DFT results

At the r2SCAN+rVV10 level, SrNb2Se4 (P21/m, monoclinic) shows a density of 5.72 g/cc, a ΔE vs. competing phases of 85 meV per atom, a cohesive energy (E_coh) of 5.10 eV per atom and a D(EF) of 0.21 per eV per atom. At the r²SCAN level, NiIrGe2 (Pmn21) shows a density of 11.27 g/cc, a ΔE vs. competing phases of -20 meV per atom, a cohesive energy (E_coh) of 5.22 eV per atom and a D(EF) of 0.16 per eV per atom. According to r2SCAN+rVV10, Mg3Zr2Bi3 (P63/mcm, hexagonal) has a density of 7.26 g/cc, a ΔE vs. competing phases of 207 meV per atom, a cohesive energy (E_coh) of 3.34 eV per atom and a D(EF) of 0.72 per eV per atom. According to r²SCAN, LiRhZnSi (F-43m, cubic) has a density of 6.63 g/cc, a cohesive energy (E_coh) of 3.78 eV per atom and a D(EF) of 0.352 per eV per atom. According to r2SCAN+rVV10, KNaBa4As2O (I4/mcm, tetragonal) has a density of 3.84 g/cc and a cohesive energy (E_coh) of 3.48 eV per atom. At the r²SCAN level, Tl3Ba7F23 (P-3, trigonal) shows a density of 5.89 g/cc and a cohesive energy (E_coh) of 4.64 eV per atom. According to r²SCAN, LiAgAl2S4 (I-4, tetragonal) has a density of 3.00 g/cc, a ΔE vs. competing phases of 0 meV per atom and a cohesive energy (E_coh) of 4.13 eV per atom. According to r²SCAN, sulvanite Cu3NbTe4 has a density of 6.22 g/cc, a ΔE vs. competing phases of -101 meV per atom and a cohesive energy (E_coh) of 3.76 eV per atom. Experiment gives As2Se3 (P21/c) a density of 4.85 g/cm³ (monoclinic, single crystal, 293 K). Experiment gives As2Se3 (phase not stated) a cohesive energy of 2.93 eV per atom (heats of formation). According to r2SCAN+rVV10, alpha-arsenic(III) selenide has a density of 4.91 g/cc, a ΔE vs. competing phases of -34 meV per atom and a cohesive energy (E_coh) of 2.97 eV per atom. At the r²SCAN level, La4C5 (Pbam, orthorhombic) shows a density of 5.73 g/cc, a ΔE vs. competing phases of 4 meV per atom, a cohesive energy (E_coh) of 6.28 eV per atom and a D(EF) of 0.46 per eV per atom. In experiments on TlCl (Pm-3m), the density is 7.02 g/cm³ and the cohesive energy is 2.639 eV per atom. According to r2SCAN+rVV10, B2 thallous chloride has a density of 7.30 g/cc, a ΔE vs. competing phases of -215 meV per atom and a cohesive energy (E_coh) of 3.05 eV per atom. At the r²SCAN level, MgB2C (Cmcm, orthorhombic) shows a density of 2.54 g/cc, a cohesive energy (E_coh) of 5.51 eV per atom and a D(EF) of 0.054 per eV per atom. According to r²SCAN, TaVNi (Cmcm) has a density of 11.58 g/cc, a ΔE vs. competing phases of 29 meV per atom, a cohesive energy (E_coh) of 5.96 eV per atom and a D(EF) of 0.88 per eV per atom. According to r²SCAN, KBiNiO3 (P21/m, monoclinic) has a density of 6.07 g/cc, a ΔE vs. competing phases of 140 meV per atom and a cohesive energy (E_coh) of 3.95 eV per atom. At the r²SCAN level, Li4Ta7PoO22 (R-3, rhombohedral) shows a density of 7.38 g/cc, a ΔE vs. competing phases of 49 meV per atom and a cohesive energy (E_coh) of 6.47 eV per atom. According to r²SCAN, Sr15SiO16 (R3m, rhombohedral) has a density of 4.84 g/cc, a ΔE vs. competing phases of 107 meV per atom and a cohesive energy (E_coh) of 5.27 eV per atom. According to r²SCAN, Ca4LaPd15 (P4/mmm) has a density of 9.05 g/cc, a ΔE vs. competing phases of 50 meV per atom, a cohesive energy (E_coh) of 4.27 eV per atom and a D(EF) of 0.62 per eV per atom. According to r2SCAN+rVV10, Rb2ZnO2 (Ibam, orthorhombic) has a density of 4.85 g/cc, a ΔE vs. competing phases of -15 meV per atom and a cohesive energy (E_coh) of 3.28 eV per atom. According to r²SCAN, Fe7GaAl4 (P-3m1, trigonal) has a density of 6.27 g/cc, a ΔE vs. competing phases of 48 meV per atom, a cohesive energy (E_coh) of 4.33 eV per atom and a D(EF) of 0.66 per eV per atom. According to r²SCAN, NiPt3Al4 (R3, rhombohedral) has a density of 11.17 g/cc, a ΔE vs. competing phases of 12 meV per atom, a cohesive energy (E_coh) of 5.50 eV per atom and a D(EF) of 0.17 per eV per atom. At the r²SCAN level, Ta19Nb4PbBi (P4mm) (no spin) shows a density of 14.68 g/cc, a cohesive energy (E_coh) of 7.26 eV per atom and a D(EF) of 1.148 per eV per atom. Experimentally, BaTiO3 (P63/mmc) has a density of 5.8 g/cm³ (hexagonal). At the r²SCAN level, hexagonal barium titanium oxide (P63/mmc, hexagonal) shows a density of 5.86 g/cc, a ΔE vs. competing phases of 8 meV per atom and a cohesive energy (E_coh) of 6.45 eV per atom. According to r²SCAN, NaFeB2O5 (P-1, triclinic) has a density of 3.23 g/cc, a ΔE vs. competing phases of 72 meV per atom and a cohesive energy (E_coh) of 5.82 eV per atom. According to r²SCAN, Bi6O8S (R-3, rhombohedral) has a density of 8.37 g/cc, a ΔE vs. competing phases of 26 meV per atom and a cohesive energy (E_coh) of 3.80 eV per atom. Experimentally, SnP (hexagonal) has a density of 4.98 g/cm³ (298 K). According to r2SCAN+rVV10, tin monophosphide (P-3m1, trigonal) has a density of 4.88 g/cc, a cohesive energy (E_coh) of 3.48 eV per atom and a D(EF) of 0.088 per eV per atom. According to r²SCAN, SnGe2Se6 (I-42d) has a density of 4.57 g/cc, a ΔE vs. competing phases of 19 meV per atom and a cohesive energy (E_coh) of 3.24 eV per atom. At the r²SCAN level, Fe5Ga (Cmmm, orthorhombic) shows a density of 7.99 g/cc, a ΔE vs. competing phases of 23 meV per atom, a cohesive energy (E_coh) of 4.43 eV per atom and a D(EF) of 0.52 per eV per atom. At the r²SCAN level, Ba2CaZn2 (I4/mmm, tetragonal) shows a density of 4.21 g/cc, a cohesive energy (E_coh) of 1.97 eV per atom and a D(EF) of 0.88 per eV per atom. At the r²SCAN level, Ag5CrF8 (Pnnm, orthorhombic) shows a density of 6.10 g/cc, a ΔE vs. competing phases of 19 meV per atom and a cohesive energy (E_coh) of 3.50 eV per atom. At the r²SCAN level, Sc35GeN32 (P4/mmm, tetragonal) shows a density of 4.27 g/cc, a ΔE vs. competing phases of 16 meV per atom, a cohesive energy (E_coh) of 6.46 eV per atom and a D(EF) of 0.16 per eV per atom. When GdSBr (monoclinic, P21/c) is measured, the density is 5.62 g/cm³ (X-ray density). According to r2SCAN+rVV10, GdSBr (Pmmn, orthorhombic) has a density of 5.02 g/cc, a ΔE vs. competing phases of 27 meV per atom and a cohesive energy (E_coh) of 5.20 eV per atom. At the r²SCAN level, NaBaCuSe2 (Fddd, orthorhombic) shows a density of 5.19 g/cc, a ΔE vs. competing phases of 140 meV per atom and a cohesive energy (E_coh) of 3.68 eV per atom.